1. Cu2 Ga2 Mg1 Sr1 (C2/m, no. 12), Ca substituting for Mg (CaMg), 1 in every 4 substituted: SevenNet-0 (machine-learned potential) substitution energy 0.1 eV